rev-vdW-DF2 run on Cu in place of one Ti atom 0.2 Å below the TiN(100) surface finished: Cu height above the topmost atoms of the clean surface = 0.21 Å, off-site relaxation distance of copper = 0.39 Å, shortest Cu–N distance = 2.10 Å, shortest Cu–Ti distance = 2.88 Å, Cu Bader charge = 0.67 e, maximal displacement magnitude among host atoms = 0.08 Å